Calculated properties

D022 TaAl$_{3}$ (I4/mmm), antimony substituting for tantalum (Sb$_{\mathrm{Ta}}$), 1 in 9 / PBEsol / substitution energy 4.01 eV
MoFe$_{4}$Pt (F-43m), manganese substituting for molybdenum (Mn$_{\mathrm{Mo}}$), 1 in 4 / AM05 (remark: doubtful) / density of states within about 0.4 eV of the Fermi energy 1.008 states/eV per atom / spin polarization P close to the Fermi level -8.20 % / net spin magnetization integrated over the cell 33.56 Bohr magnetons / maximum local spin moment 3.545 Bohr magnetons
InAl$_{2}$NP$_{2}$ (Imm2), cadmium substituting for indium (Cd$_{\mathrm{In}}$), 1 in 5 / r2SCAN+rVV10 (remark: doubtful) / net spin magnetization integrated over the cell 0.258 Bohr magnetons / maximum local spin moment 0.019 Bohr magnetons
UNiO$_{4}$ (Imma), neutral oxygen-site vacancy (V$_{\mathrm{O}}$) (next to 1 Ni and 2 U), 24-atom cell / PBEsol / average nearest-neighbor outward relaxation at the defect site 0.114 Å / largest atomic shift in the host crystal 0.572 Å
NbGe2 (P6422), Ti substituting for Nb, 1 in 9 / HSE06 / substitution energy -0.19 eV
stannite-type CuZn$_{2}$InS$_{4}$(100), 13.6 Å film / HSE06 / calculated electronic band gap 2.38 eV
Ba$_{4}$AgGe(001) (C2/c), 12.3 Å film / HISS / calculated electronic band gap 0.00 eV
Mg2PN3 (Cmc21), Y substituting for Mg, 1 in 16 / r²SCAN / net spin magnetization integrated over the cell 1 Bohr magnetons
Mn$_{6}$Fe$_{4}$CoGe (Amm2) / PBEsol / volumetric mass density 8.613 g/cm3 / mean nearest-neighbour distance 2.400 Å / a-axis lattice constant 5.703 Å / lattice parameter b 3.924 Å / lattice constant c 11.80 Å / average distance between Co and its 8 nearest neighbours 2.404 Å
FrOsF6 (R-3), (11-20) surface, 8.1 Å film / HSE06 / ionization energy 8.50 eV
beta-Al2TiO5 (Cmcm) / r2SCAN-L / calculated electronic band gap 3.12 eV
CrPd$_{8}$(100) (I4/mmm), 16.4 Å film / HSE06 (remark: not the ground state; doubtful: it includes the strain energy of another functional's geometry) / surface energy γ 1.51 J/m^2